At the PBEsol level, Mg2Hf2Ti (I4/mmm) shows a lowest optical phonon at the zone centre (negative if imaginary) of 73.24 cm⁻¹.